We ran r2SCAN on Ni₃Cu₄Zn₂ (C2/m, #12) and found that its Fermi-level density of states is 0.51 per eV per atom. We ran r2SCAN on Ag₇Au₃In₂ (Cmmm, #65) and found that its perceptual lightness L* is 94, its a* coordinate in CIELAB color space is -1, its b* value is 5 and its C* value in CIELAB color space is 5. When NbV₃Sn₂C₂ (P3m1, #156) is calculated with r2SCAN, the magnetization M is 0.00 μ_B/atom. When Sc₂ZrFe₄Si₄ (Immm, #71) is calculated with r2SCAN, the shortest Fe–Si distance is 2.37 Å, the shortest Sc–Si distance is 2.74 Å and the shortest Zr–Si distance is 2.81 Å. When VFe2Ir5 (Fmm2) is calculated with r2SCAN, the G is 128 GPa, the Young modulus is 334 GPa, the Poisson's coefficient ν is 0.31, the ρ is 17.2 g cm⁻³, the K is 287 GPa and the universal anisotropy index A^U is 0.57. When C₂H₉ClFeN₃O₃S (P1̄, #2) is calculated with r2SCAN+rVV10, the ⟨V_Bader⟩(Fe) is 11.2 Å3, the ⟨V_Bader⟩(C) is 8.3 Å3, the ⟨V_Bader⟩(O) is 17.3 Å3, the ⟨V_Bader⟩(N) is 13.0 Å3, the ⟨V_Bader⟩(H) is 4.0 Å3 and the ⟨V_Bader⟩(S) is 23.8 Å3. We ran r2SCAN on Ba₂Zn₃Al (Cm, #8) and found that its Fermi-level density of states is 0.69 per eV per atom. When C₆H₁₁NO₂ (P1̄, #2) is calculated with r2SCAN+rVV10, the hydrostatic pressure coefficient of the energy gap is -15.4 meV/GPa, the computed volume deformation potential of the band gap aV is 0.22 eV, the computed logarithmic volume derivative of the minimum direct bandgap is 0.60 eV and the K is 14.0 GPa. When CaSeO₃ (P2₁/c, #14) is calculated with HSE06, the computed VBM–CBM gap is 5.82 eV. We ran r2SCAN on Au₇Al₂Sn₂ (P1̄, #2) and found that its elastic constant C45 is 1.0 GPa, its elastic constant C46 is 4.9 GPa and its elastic constant C56 is 5.2 GPa. We ran r2SCAN+rVV10 on BPBr₆ (Pnma, #62) and found that its hole eff. mass (a direction) is 3.3 m_e, its hole mass along the b-axis is 16 m_e and its m*h,∥c is 20 m_e. When Y₅Ni₂Zn (I4/mcm, #140) is calculated with r2SCAN, the computed VBM–CBM gap is 0.00 eV.